TlNiCoSe2 in No. 119 by r2SCAN+rVV10 → magnetic moment 0.00 μB/atom
VMoO5 in P4/nmm by HSE06 → magnetic moment 0.00 μB/atom
Hg2TeI in No. 63 by r2SCAN+D3 → magnetic moment 0.00 μB/atom
Pb2NiIrO6 in No. 160 by GGA-PBE → magnetic moment 0.00 μB/atom